[r²SCAN ΔSCF on r²SCAN+rVV10 geometries] uncovered (111) face of iridium, surface Ir atom (bonded to 9 Ir, and to C and Co of the adsorbate; 0.2 Å above the adsorbate-free surface's top heavy atom) beside reacted Co(CO)3(NO) (split into C2CoNO3 (on Ir) and CO (on Ir)), coverage = 0.98/nm2 (remark: its lab check passed, but had no case like this; other products may be lower): Ir 4f7/2 core-level binding energy relative to EF (calibrated against one experimental peak) = 60.71 eV, ΔEB(Ir 4f7/2) relative to the substrate line = -0.10 eV, initial-state term of ΔEB(Ir 4f7/2) relative to the substrate line = -0.28 eV, Ir 4f7/2 final-state shift vs. the substrate line = 0.18 eV